Calculated properties

## Mg2Sc2Cu (I4/mmm)
HSE06 hybrid DFT results
lowest optical-branch frequency at the BZ center (negative for an imaginary mode): 118.6 cm^-1

## ScZrAl (I4mm)
HSE06 hybrid DFT results
lowest optical-branch frequency at the BZ center (negative for an imaginary mode): 191.2 cm^-1